DFT results

Crystal  Symmetry  Theory  net magnetic moment μ [μB per atom]
Mn2V4O13  C2/m  r²SCAN+U+rVV10  0.00
CoPS  P2_1/c  r2SCAN  0.00
Ca3BiO3I3  P2_1/m  r²SCAN+rVV10  0.00
Tl7Fe2O2Cl8  Immm  r2SCAN  0.00